| Crystal | Symmetry | System | Method | Remark | Electron affinity (EA) [eV] | measured |
|---|---|---|---|---|---|---|
| CdSe (001) surface | P4₂/mnm, no. 136 | thickness t = 8.6 Å | HSEsol | - | 4.05 | CdSe (wurtzite, P63mc): electron affinity = 4.95 eV (300 K) |
| Ge (100) surface | P4₂/mnm, no. 136 | slab thickness 11.2 Å, H-passivated | LDA | - | 3.54 | - |
| ordered Hg₀.₂₅Zn₀.₇₅Te (010) surface | Cm, no. 8 | thickness t = 8.7 Å | PBEsol+D3(BJ) | - | 3.59 | - |
| Mo₄WS₄Se₆ | Cm, no. 8 | two-dimensional (2D) nanosheet, 1 ML | LDA | doubtful | 4.37 | - |
| LaLi₃As₂ (101̄0) surface | P3̄m1, no. 164 | thickness t = 14.9 Å | r2SCAN | - | 3.37 | - |
| InGa4AsSb4 | Cm | (010) surface, 8.6 Å film | HISS | - | 3.75 | - |
| Sb₂Te₃ (110) surface | Fdd2, no. 43 | thickness t = 9.5 Å | HSE06 | - | 3.88 | - |
| NbYN₂ (100) surface | Pnma, no. 62 | thickness t = 5.6 Å | AM05 | - | 3.29 | - |
| HfSTe | P3m1, no. 156 | two-dimensional (2D) nanosheet, 1 ML | r2SCAN+D3(BJ) | - | 4.60 | - |
| AgCd2GaSe4 | I-42m | (100) surface, 12.0 Å film | HSE06 | - | 4.77 | - |
| TiZnN₂ (010) surface | Pna2₁, no. 33 | thickness t = 13.0 Å | LDA | - | 2.95 | - |
| In₄S₂Se₃Te | Pm, no. 6 | two-dimensional (2D) nanosheet, 1 ML | rVV10 | doubtful | 5.67 | - |
| MoWSeTe₃ | Pmn2₁, no. 31 | two-dimensional (2D) nanosheet, 2 layers thick | SCAN | doubtful | 4.22 | - |
| ZnHg₂STe₂ (112̄0) surface | P3m1, no. 156 | thickness t = 6.5 Å | HSEsol | - | 4.11 | - |
| V2Cr2GaSe8 | Imm2 | (110) surface, 5.0 Å film | HSE06 | doubtful: this k-mesh is coarse for a metal | 5.09 | - |
| Y₂OS₂ (001) surface | P2₁/c, no. 14 | thickness t = 13.4 Å | PBEsol | - | 3.58 | - |